Simulation summary

According to HSE06, Ca2AgGa3Ge4 [C222] has a density of states within about 0.4 eV of the Fermi level of 0.242 states/eV per atom.
According to HSE06, a neutral indium vacancy in tetragonal Mg$_6$InAl [P4/mmm, #123] (32 atoms per supercell) has a density of states within about 0.4 eV of the Fermi level of 0.342 states/eV per atom.
At the HISS level, the (11-20) surface of LaPdP [P63/mmc] (8.5 Å film) shows a calculated band gap of 0.57 eV.
At the PBEsol level, cadmium at the tantalum position (3-fold site) in Ta$_3$AlC$_2$ MAX phase (1 in every 24 substituted) shows a substitution energy of 3.72 eV.
According to rVV10, CdSbI [P21/m] has a formation energy of -0.43 eV/atom.
According to r2SCAN, the tetragonal Rh$_2$Pt$_3$(0 0 1) surface [I4/mmm, #139] (thickness t = 9.7 Å) has a surface energy of 1.94 J/m2.
According to LDA, Ca8PN4 [F-43m] (remark: doubtful: the average over energy may be far from the value at the Fermi level itself, and can even change the other way) has a density of states within about 0.4 eV of the Fermi level of 0.196 states/eV per atom.
According to r2SCAN, neutral hafnium on the platinum site in cubic Hf$_6$PtSn [Pm-3, #200] (relative to the pure elements, supercell of 32 atoms) has a formation energy of 3.55 eV.